First-principles data

When Cu₂NiO₃ (space group C2, no. 5) is calculated with r²SCAN+U, the density ρ is 6.67 g/cc and the formation energy ΔEcp relative to the most competing phases is 47 meV/atom.
When GaN₅Zr₃ (space group C2/m, no. 12) is calculated with r2SCAN meta-GGA, the formation energy is -1.48 eV/atom.
When In₃Lu₂P₅ (space group P3m1, no. 156) (without spin polarization) is calculated with r²SCAN+rVV10, the density ρ is 5.28 g/cc and the cohesive energy per atom is 4.17 eV/atom.
When NaSrP (space group P4/nmm) is calculated with r2SCAN meta-GGA, the formation energy is -0.96 eV/atom.
We ran r2SCAN meta-GGA on Zr5FeAu2 (space group Cmcm) and found that its net magnetization is 0.00 μB/atom.
We ran r²SCAN+U on CuO₂Zn (space group Pnnm, no. 58) and found that its largest atomic magnetic moment is 0.65 Bohr magnetons, its Js is 0.00 T and its energy by which FM order is favored over the best competing order is -10.1 meV per magnetic atom.
We ran r²SCAN+U+rVV10 on CrO₆Sn₂ (space group P4₂/mnm, no. 136) (remark: the magnetic order is undecided) and found that its largest atomic magnetic moment is 1.76 Bohr magnetons, its Js is 0.23 T and its energy by which FM order is favored over the best competing order is 1 meV per magnetic atom.
When RuSi2O6 (space group P21) is calculated with r2SCAN meta-GGA, the V/N is 12.5 A^3/atom.